4H-SiC (P63mc), S on C's site next to interstitial C, 4H polytype, charge +1, spin 1/2, on the hexagonal site of C, about C1 symmetry, nucleus: Si with 4 C at 1.73 to 1.89 Å, 1.73 Å from the atom with the most spin
functional: r²SCAN on HSE06 geometries
remark: the isotropic part lacks core polarization
isotropic part of the ²⁹Si hyperfine tensor: 26.5 MHz
anisotropic part b of the silicon-29 hyperfine interaction (where A∥ = a + 2b): 1.35 MHz

Zr atom dissolved interstitially in amorphous Ni$_{50}$Zr$_{50}$, relaxed from the largest voids, site-averaged
functional: PBEsol on r²SCAN geometries
remark: not checked against measurements; a learned potential made the glass
solution energy relative to bulk Zr: 0.28 eV
E$_{sol}$ at the TS of the minimum-barrier hop (vs. bulk Zr): 1.44 eV

amorphous InGaZnO$_4$ surface model (OH coverage = 6.9 nm⁻²), band of the Si-O stretch of O bonded to Ga and Si (one mode per cell) at the reacting site after the step O-SiH2(NEt2)* + H2O → O-SiH2(OH)* + HNEt2 (earlier: SiH2(NEt2)2 binds at O-H and loses NEt2 as HNEt2), cell covering 1.2 square nanometres
functional: r²SCAN+rVV10
remark: not checked against measurements; one small patch, and a learned potential made the glass; the product may have lower forms
IR intensity per cell from the dynamic dipole normal to the surface: 4.7 km/mol

adsorbate-free Cu(111), band of the symmetric Si-C stretch of CH3 bonded to Si (one mode per cell) at the reacting site after the step SiMe3(NMe2) → SiMe3* + NMe2*, cell covering 0.9 square nanometres
functional: rev-vdW-DF2
remark: the product may have lower forms
bond length averaged over the stretching bonds: 1.904 Å

Mo((CH3)3CN)2Cl2 adsorbed on Mo(110) precovered with 11.4 O per nm², 1.75 nm² of surface per periodic cell
functional: rev-vdW-DF2
remark: the layer rearranges into a higher form than its reference, and a lower one may exist; it may split as it lands; the layer has a lower arrangement that the search missed
shortest adsorbate-surface Mo-Mo bond length: 2.57 Å
shortest N–Mo bond length between adsorbate and surface: 2.18 Å
shortest Cl–Mo bond length between adsorbate and surface: 2.54 Å
longest C-C bond length in the adsorbate: 1.55 Å
Mo-H bond length of the adsorbed species: 2.16 Å
longest molybdenum-nitrogen bond length in the adsorbate: 2.00 Å

aqueous cleavage of the Si-Ge bond of SiH2-Ge on an edge of a ten-atom cage cut from silicon and capped with H, as on a (100) face, with Si elsewhere (a cluster model of SiGe) by HF, plus 3 explicit H2O, etchant conc. 1 M, proceeding associatively
functional: ωB97M-V/SMD//B3LYP-D4
remark: this method missed its lab check; rough, as its top isn't a saddle; ωB97M-V's barriers for Ge and SiGe are far above those from measured etch rates
contribution of the gas-phase electronic energy to Δ‡G at T = 25 °C: 102.5 kJ mol⁻¹
solvation part of ΔG$_{act}$ (continuum model, T = 25 °C): -57.8 kJ mol⁻¹
ΔZPE term of the free-energy barrier ΔG‡ at 25 °C: 1.3 kJ mol⁻¹
thermal enthalpy part of the Gibbs energy barrier at 25 °C: 2.2 kJ mol⁻¹
entropic component of the activation free energy (−TΔS, 25 °C): 46.4 kJ mol⁻¹

amorphous In-Zn mixed oxide with a molar In-to-Zn ratio of 5:1, O atom (bonded to 4 In; 3.88 Å from the defect) at interstitial H (charge -1; as a hydroxyl; nearest metals Zn at 2.5 Å, Zn at 2.6 Å, In at 2.7 Å, In at 2.7 Å and In at 2.8 Å)
functional: r2SCAN
remark: such values missed their lab check; a learned potential made the glass; it may ionize in a larger cell; metals trap two of the electrons, and in HSE06 such forms are almost never as stable as charge +1
¹⁷O NMR quadrupolar coupling parameter C_Q: -1.42 MHz
EFG asymmetry parameter η: 0.35

the product complex of the gas-phase ligand exchange AlF3 + Al(N(CH3)2)3 → Al(N(CH3)2)F2 + Al(N(CH3)2)2F, singlet
functional: PW6B95-D3(BJ)//ωB97X-D3(BJ)
remark: not checked against measurements
enthalpy at 298 K with respect to the infinitely separated reactants: -296.6 kJ mol⁻¹

rearranged configuration of a-SiO$_2$ with surface OH after HF adsorption at 1.4 molecules/nm², simulation cell with a 1.45 nm² cross-section parallel to the surface
functional: HSE06//r²SCAN+rVV10
remark: a rebuilt layer, which a real surface needn't reach; one patch of a glass that a learned potential made
conduction band edge of the slab's upper half on the absolute (vacuum) scale: -2.10 eV

hexafluoroacetylacetone (enol) adsorbed on hydroxylated bixbyite In2O3(111), with 3.4 bridging OH per nm², 0.56 intact molecules per nm²
functional: r²SCAN+rVV10
remark: at best metastable, as a reacted form is lower in r2SCAN+rVV10
largest-magnitude change in C-F bond length on adsorption (signed): 0.023 Å

amorphous In-Ga-Zn oxide (In:Ga:Zn = 3:2:1), In atom (bonded to 6 O; 3.37 Å from the defect) at an O vacancy with one H 2.0 Å away (charge -1; as H on metal; the missing O was bonded to 3 In and 1 Ga; the metals nearest to the vacant site are Ga at 1.8 Å, In at 1.8 Å, In at 2.2 Å, In at 2.4 Å and Ga at 3.8 Å)
functional: r2SCAN
remark: such values missed their lab check, which had only other elements; a learned potential made the glass; it may ionize in a larger cell; metals trap two of the electrons, and in HSE06 such forms are almost never as stable as charge +1; the sign means little, as η is near 1
¹¹⁵In quadrupole coupling C_Q (eQV_zz/h): -135 MHz
EFG asymmetry parameter η: 0.91

pristine CoSi$_2$(111) terminated by a complete Si–Co–Si triple layer, I atom (bonded to Si) of intact adsorbed SiI4, 0.91 nm⁻² coverage
functional: RPBE ΔSCF on r²SCAN+rVV10 geometries
remark: its lab check passed, but had no case like this; at best metastable, as a reacted form is lower; a charge-transfer final state, so the main line may lie higher
I 3d5/2 core-level binding energy relative to E$_F$ (calibrated against one experimental peak): 619.49 eV

HfSiO4 (I41/amd), F on O's site next to Y on Hf's site, charge -1, spin 1/2, about Cs symmetry, nucleus: Y with 7 O at 2.20 to 2.37 Å and 1 F at 2.34 Å, part of the defect, 4.19 Å from the atom with the most spin
functional: HSE06
remark: this charge is never the stable one; the isotropic part lacks core polarization
⁸⁹Y principal hyperfine coupling constant (smallest in magnitude): -0.04 MHz
⁸⁹Y principal hyperfine coupling constant (intermediate in magnitude): -0.05 MHz
⁸⁹Y principal hyperfine coupling constant (largest in magnitude): -0.11 MHz

polar Pca2₁ phase of ZrO$_2$ with 3.12 cat.% Ge and 3.12 cat.% Sn, at zero stress, single quasirandom Zr$_{30}$GeSnO$_{64}$ supercell without domain walls, tensor axes: 1 long axis, 3 along P (P = 0 in fluorite)
functional: r²SCAN+rVV10
remark: not checked against measurements
elastic constant C$_{11}$: 315 GPa
elastic constant C$_{22}$: 372 GPa
elastic constant C$_{33}$: 371 GPa
elastic constant C$_{23}$: 122 GPa
elastic constant C$_{13}$: 88 GPa
elastic constant C$_{12}$: 118 GPa

diamond cubic elemental silicon (No. 227), boron–platinum complex (BSi–PtSi), μ$_{tot}$(q = 0) = 1 μB, μ$_{tot}$(q = -1) = 0 μB
functional: DD-r²SCAN
mass-weighted displacement ΔQ between charge states 0 and -1: 1.19 amu^½ Å
maximum ionic displacement between the 0 and -1 charge states: 0.07 Å

La$_2$Si$_2$O$_7$ with an amorphous structure, reaction Si-O + HCl → Si-Cl + H-O of one molecule with one Si-O bond, at one 1.63 Å bond picked for a low product, with the attacked Si bonded to 4 O, and the leaving O to 1 Si and 3 La at angles of 86°, 89° and 155° to the bond
functional: r²SCAN+rVV10
remark: this method missed its lab check on reaction energies; a learned potential made the glass; other bonds change too; the search is unsure in glasses with a metal; the molecule falls apart with no barrier; includes a lasting rearrangement of the glass
product-state energy with the free molecule plus empty glass as the zero of energy (negative = more stable): -0.06 eV